First-principles data

[r²SCAN+rVV10] Ba4Ga2Te2S5 [P4/mbm], 600 K: grain-interior phonon thermal conductivity parallel to a at 100 nm grain size = 0.76 W/m·K, b-axis κ_ph within one 100 nm crystallite = 0.76 W/m·K, c-axis κ_ph within one 100 nm crystallite = 0.88 W/m·K
[r2SCAN] Ti2Ni2InSb [I-42d], 600 K: grain-interior phonon thermal conductivity parallel to a at 100 nm grain size = 4.6 W/m·K, b-axis κ_ph within one 100 nm crystallite = 4.6 W/m·K, c-axis κ_ph within one 100 nm crystallite = 4.2 W/m·K
[r²SCAN+U] AgCoF5 [C2/c], at 300 K: grain-interior phonon thermal conductivity parallel to a at 100 nm grain size = 2.2 W/m·K, b-axis κ_ph within one 100 nm crystallite = 2.1 W/m·K, c-axis κ_ph within one 100 nm crystallite = 2.1 W/m·K
[r²SCAN+rVV10] Ba2ScGaS5 [Cmc2_1], 600 K: grain-interior phonon thermal conductivity parallel to a at 100 nm grain size = 2.0 W/m·K, b-axis κ_ph within one 100 nm crystallite = 0.62 W/m·K, c-axis κ_ph within one 100 nm crystallite = 0.78 W/m·K
[r2SCAN] SrCuCrS3 [Cmcm], 600 K: grain-interior phonon thermal conductivity parallel to a at 100 nm grain size = 2.4 W/m·K, b-axis κ_ph within one 100 nm crystallite = 1.1 W/m·K, c-axis κ_ph within one 100 nm crystallite = 1.2 W/m·K
[r²SCAN+rVV10] NaSmTe2 [R-3m], at 300 K: grain-interior phonon thermal conductivity parallel to a at 100 nm grain size = 2.2 W/m·K, b-axis κ_ph within one 100 nm crystallite = 2.2 W/m·K, c-axis κ_ph within one 100 nm crystallite = 0.95 W/m·K
[r2SCAN] BaErCuS3 [Cmcm], at 600 K: grain-interior phonon thermal conductivity parallel to a at 100 nm grain size = 1.6 W/m·K, b-axis κ_ph within one 100 nm crystallite = 0.75 W/m·K, c-axis κ_ph within one 100 nm crystallite = 1.1 W/m·K
[r²SCAN+U] WOF3 [P212121], at 600 K: grain-interior phonon thermal conductivity parallel to a at 100 nm grain size = 0.95 W/m·K, b-axis κ_ph within one 100 nm crystallite = 1.6 W/m·K, c-axis κ_ph within one 100 nm crystallite = 1.2 W/m·K